* SrGaTaO5 in C2/c, #15, uniaxial [010] strain of -1.5%: hybrid DFT (HSE06) lattice parameter a 7.001 Å, b 9.105 Å, unit-cell edge length c 7.541 Å, density 6.356 g cm⁻³, mean nearest-neighbour distance 1.947 Å, shortest Ga nearest-neighbour distance 1.839 Å